Calculations on H2 adsorbed on methylated amorphous SiO2 (a model of SiOCH), with 2.8 Si-CH3 and 1.4 OH per nm², carrying the product of O-H* + Ru(EtCp)(NC4H4) → O-Ru(EtCp)* + pyrrole (1.45 nm² cell) with HSE06-D3(BJ)//r2SCAN+rVV10 (remark: not checked against measurements; one patch of a glass that a learned potential made; the reference surface relaxed to a lower form; the slab may have a lower form) yield a molecular adsorption energy (negative if bound) of -0.60 eV.
Calculations on the reaction O-H* + Y(MeCp)3 → O-Y(MeCp)2* + MeCpH (Y(MeCp)3 = tris(methylcyclopentadienyl)yttrium) at a full inhibitor layer of butanethiol (bound by BuSH + OH* → C4H9S* + H2O; 3.3 per nm²), less one molecule per cell, on a-HfO2 (6.7 OH/nm²) (1.19 nm² cell) with optB88-vdW//r2SCAN+rVV10 (remark: not checked against measurements; one patch of a glass that a learned potential made) yield a ΔE_rxn (separated reactants → adsorbed products) of -1.59 eV.
With transition-state theory on rev-vdW-DF2//r2SCAN+rVV10, we obtain for tricarbonyl(trimethylenemethane)ruthenium adsorbed on a full inhibitor layer of diethyl sulfide (bound by Et2S → C2H5S* + C2H5*; 2.5 per nm²) on bare ruthenium(0001) (1.57 nm² cell, gas at 10 Pa) (remark: not checked against measurements; with estimated vibrations) a log10(θ) at adsorption-desorption equilibrium for the intact molecule, 250 °C, reactions ignored of -8.8.
Calculations on HfCl4 adsorbed on a full inhibitor layer of acetic acid (bound by AcOH → C2H3O2* + ½ H2; 5.6 per nm²), less one molecule per cell, on pristine TiN(100) (1.78 nm² cell) with r2SCAN+rVV10 yield a closest Cl···Ti contact, Cl of the molecule to Ti of the surface of 2.50 angstrom, a minimum interatomic distance between Hf of the adsorbed molecule and O of the inhibitor layer of 2.17 angstrom, a precursor Hf height above the top non-hydrogen atom of the undisturbed layer of -1.2 angstrom and a total Bader charge of the adsorbed molecule of -0.08 e.